First-principles data

At the isotropic Eliashberg theory in r2SCAN level, AgSr2O3 [Immm] (spin-orbit: if heavy) shows a T_c (iso. Eliashberg, r2SCAN, incl. any SOC correction) of 0.0 K.

According to isotropic Eliashberg theory in r2SCAN, Nb2Ti [P-3m1] (spin-orbit: if heavy) has a T_c (iso. Eliashberg, r2SCAN, incl. any SOC correction) of 17.5 K.

According to isotropic Eliashberg theory in r2SCAN, AgK3 [C2/m] (spin-orbit: if heavy) has a T_c (iso. Eliashberg, r2SCAN, incl. any SOC correction) of 0.0 K.

According to isotropic Eliashberg theory in r2SCAN, Ti4VC5 [C2/m] has a T_c (iso. Eliashberg, r2SCAN, incl. any SOC correction) of 0.7 K.

At the isotropic Eliashberg theory in r2SCAN level, Tc4ZrSc [P6_3mc] (spin-orbit: if heavy) shows a T_c (iso. Eliashberg, r2SCAN, incl. any SOC correction) of 14.0 K.

According to isotropic Eliashberg theory in r2SCAN, Ag3Cs7 [P-3m1] (spin-orbit: if heavy) (remark: relaxed again to a volume 9% larger than its try's) has a T_c (iso. Eliashberg, r2SCAN, incl. any SOC correction) of 0.0 K.

According to isotropic Eliashberg theory in r2SCAN, Ti4N3 [C2/m] has a T_c (iso. Eliashberg, r2SCAN, incl. any SOC correction) of 0.6 K.

According to Eliashberg theory (on r2SCAN's linear response, with PBEsol's spin-orbit correction), IrGaSr2AsO3 [P4/nmm] (spin-orbit: if heavy) has a T_c (iso. Eliashberg, r2SCAN, incl. any SOC correction) of 4.4 K, a T_c (anisotropic Eliashberg, r2SCAN, any SOC correction included) of 4.7 K, a r2SCAN e-ph coupling parameter λ (incl. SOC correction, if any) of 0.81, a logarithmic average phonon frequency ω_log in r2SCAN, including any spin-orbit correction of 10.6 meV, a r2SCAN electronic specific heat coefficient γ, including any spin-orbit correction of 5.36 mJ/(mol K²) and a defect-free London length λ_L calculated with r2SCAN, including the spin-orbit correction if any of 111 nm.

At the isotropic Eliashberg theory in r2SCAN level, Pd2Ba3S [Cmmm] (spin-orbit: if heavy) shows a T_c (iso. Eliashberg, r2SCAN, incl. any SOC correction) of 0.0 K.

According to Eliashberg theory (on r2SCAN's linear response, with PBEsol's spin-orbit correction), MoV3NbHf [R3m] (spin-orbit: if heavy) has a T_c (iso. Eliashberg, r2SCAN, incl. any SOC correction) of 6.3 K, a T_c (anisotropic Eliashberg, r2SCAN, any SOC correction included) of 7.5 K, a λ of 0.74, a logarithmic average phonon frequency ω_log in r2SCAN, including any spin-orbit correction of 18.7 meV, a r2SCAN electronic specific heat coefficient γ, including any spin-orbit correction of 41.02 mJ/(mol K²) and a defect-free London length λ_L calculated with r2SCAN, including the spin-orbit correction if any of 81 nm.

According to isotropic Eliashberg theory in r2SCAN, L12 Al3Zr [Pm-3m] (spin-orbit: if heavy) has a T_c (iso. Eliashberg, r2SCAN, incl. any SOC correction) of 0.5 K.

At the Eliashberg theory (on r2SCAN's linear response, with PBEsol's spin-orbit correction) level, TiHf3N4 [I4/mmm] (spin-orbit: if heavy) shows a T_c (iso. Eliashberg, r2SCAN, incl. any SOC correction) of 15.4 K, a T_c (anisotropic Eliashberg, r2SCAN, any SOC correction included) of 15.6 K, a r2SCAN e-ph coupling parameter λ (incl. SOC correction, if any) of 1.03, a logarithmic average phonon frequency ω_log in r2SCAN, including any spin-orbit correction of 22.1 meV, a r2SCAN electronic specific heat coefficient γ, including any spin-orbit correction of 13.29 mJ/(mol K²) and a defect-free London length λ_L calculated with r2SCAN, including the spin-orbit correction if any of 36 nm.

At the isotropic Eliashberg theory in r2SCAN level, Al4BeB7 [P-6m2] (spin-orbit: if heavy) shows a T_c (iso. Eliashberg, r2SCAN, incl. any SOC correction) of 0.4 K.

According to Eliashberg theory (on r2SCAN's linear response, with PBEsol's spin-orbit correction), Ti2PTe2 [R-3m] (spin-orbit: if heavy) has a T_c (iso. Eliashberg, r2SCAN, incl. any SOC correction) of 0.0 K, a T_c (anisotropic Eliashberg, r2SCAN, any SOC correction included) of 0.0 K, a r2SCAN e-ph coupling parameter λ (incl. SOC correction, if any) of 0.32, a logarithmic average phonon frequency ω_log in r2SCAN, including any spin-orbit correction of 20.5 meV, a r2SCAN electronic specific heat coefficient γ, including any spin-orbit correction of 5.83 mJ/(mol K²) and an electron–phonon coupling constant times mean square phonon energy (r2SCAN, including any spin–orbit correction) of 200 meV².

At the isotropic Eliashberg theory in r2SCAN level, Mo2Ca2C3 [C2/m] (spin-orbit: if heavy) shows a T_c (iso. Eliashberg, r2SCAN, incl. any SOC correction) of 0.8 K.

According to isotropic Eliashberg theory in r2SCAN, Ti2RuRh [Fm-3m] (spin-orbit: if heavy) has a T_c (iso. Eliashberg, r2SCAN, incl. any SOC correction) of 5.5 K.

At the Eliashberg theory (on r2SCAN's linear response, with PBEsol's spin-orbit correction) level, CuZrHf [I4mm] (spin-orbit: if heavy) shows a T_c (iso. Eliashberg, r2SCAN, incl. any SOC correction) of 0.0 K, a T_c (anisotropic Eliashberg, r2SCAN, any SOC correction included) of 0.0 K, a r2SCAN e-ph coupling parameter λ (incl. SOC correction, if any) of 0.34, a logarithmic average phonon frequency ω_log in r2SCAN, including any spin-orbit correction of 11.8 meV, a r2SCAN electronic specific heat coefficient γ, including any spin-orbit correction of 4.51 mJ/(mol K²) and a λ⟨ω²⟩ of 73 meV².

According to isotropic Eliashberg theory in r2SCAN, ZrNb13N [P4/mmm] (spin-orbit: if heavy) has a T_c (iso. Eliashberg, r2SCAN, incl. any SOC correction) of 15.9 K.

According to isotropic Eliashberg theory in r2SCAN, Sc5O4N [I4/m] (spin-orbit: if heavy) has a T_c (iso. Eliashberg, r2SCAN, incl. any SOC correction) of 6.3 K.

According to isotropic Eliashberg theory in r2SCAN, Y3CO [Fddd] (spin-orbit: if heavy) has a T_c (iso. Eliashberg, r2SCAN, incl. any SOC correction) of 0.0 K.

According to isotropic Eliashberg theory in r2SCAN, PS2 [P-3m1] (spin-orbit: if heavy) has a T_c (iso. Eliashberg, r2SCAN, incl. any SOC correction) of 11.2 K.

At the isotropic Eliashberg theory in r2SCAN level, Ca3MgO [Pm-3m] shows a T_c (iso. Eliashberg, r2SCAN, incl. any SOC correction) of 0.0 K.

According to isotropic Eliashberg theory in r2SCAN, Zr4NbN2 [I4/mmm] (spin-orbit: if heavy) has a T_c (iso. Eliashberg, r2SCAN, incl. any SOC correction) of 11.4 K.

At the Eliashberg theory (on r2SCAN's linear response, with PBEsol's spin-orbit correction) level, BiTlPt2Ba6 [Amm2] (spin-orbit: if heavy) shows a T_c (iso. Eliashberg, r2SCAN, incl. any SOC correction) of 0.0 K, a T_c (anisotropic Eliashberg, r2SCAN, any SOC correction included) of 0.0 K, a r2SCAN e-ph coupling parameter λ (incl. SOC correction, if any) of 0.26, a logarithmic average phonon frequency ω_log in r2SCAN, including any spin-orbit correction of 5.9 meV, a r2SCAN electronic specific heat coefficient γ, including any spin-orbit correction of 14.76 mJ/(mol K²) and a λ⟨ω²⟩ of 13 meV².

At the Eliashberg theory (on r2SCAN's linear response, with PBEsol's spin-orbit correction) level, SnPd2Y [Fm-3m] (spin-orbit: if heavy) shows a T_c (iso. Eliashberg, r2SCAN, incl. any SOC correction) of 6.3 K, a T_c (anisotropic Eliashberg, r2SCAN, any SOC correction included) of 6.4 K, a r2SCAN e-ph coupling parameter λ (incl. SOC correction, if any) of 2.01, a logarithmic average phonon frequency ω_log in r2SCAN, including any spin-orbit correction of 3.5 meV, a r2SCAN electronic specific heat coefficient γ, including any spin-orbit correction of 12.92 mJ/(mol K²) and a defect-free London length λ_L calculated with r2SCAN, including the spin-orbit correction if any of 76 nm.

At the isotropic Eliashberg theory in r2SCAN level, Be2Ni2Y3Si4 [Immm] (spin-orbit: if heavy) shows a T_c (iso. Eliashberg, r2SCAN, incl. any SOC correction) of 0.0 K.

According to isotropic Eliashberg theory in r2SCAN, Al2B5 [C2/m] has a T_c (iso. Eliashberg, r2SCAN, incl. any SOC correction) of 0.9 K.

At the isotropic Eliashberg theory in r2SCAN level, Ti5C4O [I4/m] (spin-orbit: if heavy) shows a T_c (iso. Eliashberg, r2SCAN, incl. any SOC correction) of 0.2 K.

At the isotropic Eliashberg theory in r2SCAN level, PdAs2Se2 [R-3m] (spin-orbit: if heavy) shows a T_c (iso. Eliashberg, r2SCAN, incl. any SOC correction) of 1.1 K.

According to Eliashberg theory (on r2SCAN's linear response, with PBEsol's spin-orbit correction), Pd3Pb2S2 [R-3m] (spin-orbit: if heavy) has a T_c (iso. Eliashberg, r2SCAN, incl. any SOC correction) of 0.0 K, a T_c (anisotropic Eliashberg, r2SCAN, any SOC correction included) of 0.0 K, a r2SCAN e-ph coupling parameter λ (incl. SOC correction, if any) of 0.29, a logarithmic average phonon frequency ω_log in r2SCAN, including any spin-orbit correction of 8.1 meV, a r2SCAN electronic specific heat coefficient γ, including any spin-orbit correction of 5.60 mJ/(mol K²) and a λ⟨ω²⟩ of 52 meV².

According to isotropic Eliashberg theory in r2SCAN, ordered Na0.5Li0.5C6 [Immm] (spin-orbit: if heavy) has a T_c (iso. Eliashberg, r2SCAN, incl. any SOC correction) of 1.5 K.

At the Eliashberg theory (on r2SCAN's linear response, with PBEsol's spin-orbit correction) level, shandite-type Tl2Pd3S2 (spin-orbit: if heavy) shows a T_c (iso. Eliashberg, r2SCAN, incl. any SOC correction) of 0.2 K, a T_c (anisotropic Eliashberg, r2SCAN, any SOC correction included) of 0.3 K, a r2SCAN e-ph coupling parameter λ (incl. SOC correction, if any) of 0.43, a logarithmic average phonon frequency ω_log in r2SCAN, including any spin-orbit correction of 8.5 meV, a r2SCAN electronic specific heat coefficient γ, including any spin-orbit correction of 10.77 mJ/(mol K²) and a defect-free London length λ_L calculated with r2SCAN, including the spin-orbit correction if any of 92 nm.